Computed values

Formula; Space group; Case; Method; Computed VBM–CBM gap [eV]
Pb3SnCGe3; #8; -; LDA; 0.0
Mo2As2O; R-3m; -1.5% uniaxial strain along [0001]; PBE; 0.0
Re2TaTi; #47; -; LDA; 0.0
BaCl2; Pnma; -1.5% biaxial strain in the (100) plane; PBEsol; 4.8